Computed values

Calculations on the (100) facet of NbRuAu (Cmcm) (t_film = 7.6 Å) with vdW-DF (remark: doubtful: it includes the strain energy of another functional's geometry) yield a specific surface energy of 2.03 J m-2.
With HSE06, we obtain for ordered Sn0.25Ge0.5Si0.25Se1.75S0.25 (P1) a mean atomic volume of 28.9 Å³/atom.
Calculations on the (10-11) surface of CaMg3 (P63/mmc) (11.8 Å film) with HSE06 yield a mean density of states in a window of roughly ±0.2 eV centred on EF of 0.539 states/eV per atom.
With r2SCAN, we obtain for the (11-20) facet of ordered Zr0.5Ti0.5As (R3m) (t_film = 3.7 Å) a specific surface energy of 1.23 J m-2.
With HSE06, we obtain for the (010) facet of Sr2Ag (C2/m) (t_film = 8.6 Å) an E_vac − EF of 2.62 eV.
Calculations on neutral interstitial H in Pd3Se8 (R-3) (44-atom supercell, elemental reference states) with r2SCAN yield a formation enthalpy of 0.80 eV.
With TASK, we obtain for Au4In10Bi (P-1) a mean density of states in a window of roughly ±0.4 eV centred on EF of 0.315 states/eV per atom.
With HSE06, we obtain for a (001) surface slab of Ni8Ga2Sb (roughly 11 angstroms thick, using the ordered phase's crystallographic axes) a mean density of states in a window of roughly ±0.2 eV centred on EF of 0.466 states/eV per atom.